Calculated properties

Compound & Space group & System & Method & Remark & Result \\
\hline
copper indium aluminum telluride Cu$_2$InAlTe$_4$ & I$\bar{4}$2m & Cu$_{\mathrm{In}}$, under the most favorable growth conditions for the defect & r2SCAN+rVV10 with HSE06 band edges & further charges may be stable & formation energy with Fermi level at valence band top (charge -1) 1.17 eV; formation energy with Fermi level at valence band top (charge -2) 1.62 eV \\
X2-Y$_2$SiO$_5$ & C2/c & - & r2SCAN with HSE06 band edges & - & p type limit above valence band 1.08 eV; n type limit below conduction band 0.56 eV \\